With r2SCAN, we obtain for LaCoGa$_{4}$ (Cmcm) a bandwidth of hyperbolic dispersion of 0.00 eV and an absorptive part ε$_{2}$ of the interband dielectric function averaged from 800 to 2500 nm of 42.

Calculations on Mg$_{2}$Zn (Pnma) with r2SCAN yield a bandwidth of hyperbolic dispersion of 0.00 eV and an absorptive part ε$_{2}$ of the interband dielectric function averaged from 800 to 2500 nm of 69.

Calculations on ErCd$_{2}$ (P6/mmm) with r2SCAN yield a bandwidth of hyperbolic dispersion of 0.00 eV and an absorptive part ε$_{2}$ of the interband dielectric function averaged from 800 to 2500 nm of 18.

Calculations on Cu$_{2}$AuSn$_{4}$ (R$\bar{3}$m) with r2SCAN yield a bandwidth of hyperbolic dispersion of 0.00 eV and an absorptive part ε$_{2}$ of the interband dielectric function averaged from 800 to 2500 nm of 50.